Calculated properties

the reaction HCOOH* → CHOH* + O* on Mo(321) precovered with 10.8 F per nm², 1.11 nm² cell / rev-vdW-DF2 / O-C distance in the transition state (breaking bond) 1.75 Å / magnitude of the transition state's imaginary frequency (rigid slab) 170 cm-1 / net Bader charge on the adsorbate in the transition state -0.79 e / zero-point correction to the forward barrier -0.05 eV